At the r2SCAN+U level, monoclinic VO in C2/m, monoclinic shows a largest atomic moment of 1.83 μB, a magnetisation of 0.00 T, a size of the spin polarisation at Fermi level of 0.00 % and a lead of parallel spins over the best other order of -279 meV per magnetic atom.

According to DFT-r2SCAN, hexagonal Dy₂Mn₃Co₇ in P6̄m2, hexagonal (remark: 4f moments left out) has a largest atomic moment of 3.31 μB, a magnetisation of 1.38 T, a size of the spin polarisation at Fermi level of 50 % and a lead of parallel spins over the best other order of 83 meV per magnetic atom.